Calculated properties

When the (0 1 0) monoclinic Gd2 O1 S2 surface (space group P21/c, #14) (film thickness 10.4 Å) is calculated with PET-OMat-S+D3(BJ) (machine-learned potential), the γ_surf is 1.28 J m-2.

We ran r2SCAN+D3(BJ) on B substituting for Sn in 1T-SnSe2 (space group P-3m1) (1 in 9) and found that its unit-cell edge length a is 3.782 Å, its unit-cell parameter c is 6.360 Å, its ⟨d⟩ from the doped site to its 6 NNs is 2.530 Å and its change in cell volume per atom is 0.391 %.

When the (010) surface of Ca2Ni (space group Pnma) (3.9 Å film) is calculated with HSE12s, the calculated energy band gap is 0.00 eV.

We ran MACE-MPA-0 (machine-learned potential) on LaYAl2O6 (space group Imm2) and found that its modulus of rigidity (Hill average) is 108.0 GPa, its E_VRH is 271.6 GPa, its frequency of the highest optical mode at Γ in the computed cell is 725.5 1/cm, its mixing enthalpy with respect to Imma LaAlO3 and Imma YAlO3 is 5.635 meV per atom, its ν_VRH is 0.258 and its aggregate compressional wave velocity VP is 7.564 km/s.

When Cu substituting for Rh (4-fold site) in Yb4Rh7Ge6 (space group Im-3m) (1 in 14) is calculated with PBEsol, the spin polarization around the Fermi energy is -17.57 % and the maximum site-projected spin moment is 0.201 Bohr magnetons.

When tetragonal As1 Mg1 P1 Pd5 Y1 (space group P4mm, #99) is calculated with LAK, the atomic volume is 17.2 Å^3/atom.

We ran vdW-DF-C09 on the (0 1 0) monoclinic P1 Sb1 Sn1 Zn1 surface (space group Cc, #9) (film thickness 4.2 Å) and found that its IP is 4.95 eV.

When a zirconium atom occupying a tantalum lattice site in tetragonal Al6 Ta1 V1 (space group P4/mmm, #123) (1 of 4 replaced) is calculated with M06-SX, the DOS within ~0.4 eV of EF is 0.124 states/eV per atom.

We ran PBEsol on cubic Mg1 Rh1 Sb1 (space group F-43m, #216) (remark: without LO-TO splitting) and found that its highest optical phonon frequency at Γ is 249 1/cm.

We ran r²SCAN on a neutral interstitial hydrogen atom in orthorhombic Al6 Cu1 Ni4 Rh1 (space group Amm2, #38) (supercell size: 24 atoms) and found that its maximum host-atom displacement is 0.139 Å.

When the (110) surface of Fe3Pt2Ni (space group P4/mmm) (3.7 Å film) is calculated with PBEsol, the work function Φ is 4.98 eV.

When a neutral gold vacancy (next to 4 Mg and 5 Sc) in orthorhombic Au2 Mg1 Sc3 (space group Pmc21, #26) (supercell size: 24 atoms) is calculated with r²SCAN, the average outward relaxation of the first-neighbor shell around the defect is 0.011 Å and the maximum host-atom displacement is 0.270 Å.

We ran r2SCAN+D3(BJ) on the (1 0 0) tetragonal Cd5 O1 S4 surface (space group I-4m2, #119) (film thickness 4.1 Å) (remark: doubtful: the cells may differ in a second way, such as a distortion that only some of them made, so their differences needn't come from the stated change) and found that its E_vac − E_CBM is 4.06 eV.

When Ga substituting for B in In2AlBSb4 (space group Pmm2) (1 in 4) is calculated with LDA (remark: doubtful: it includes the strain energy of another functional's geometry), the ΔE_sub is -2.07 eV.

When an antimony atom occupying a selenium lattice site in tetragonal Al2 As1 Cu1 Se2 (space group I-4m2, #119) (1 of 10 replaced) is calculated with r²SCAN, the net μ_spin per cell is 1 Bohr magnetons and the maximum site-projected spin moment is 0.167 Bohr magnetons.

We ran r²SCAN on an indium atom occupying a gold lattice site in hexagonal Au1 Mg3 (space group P63cm, #185) (1 of 6 replaced) and found that its ΔE_sub is 1.33 eV.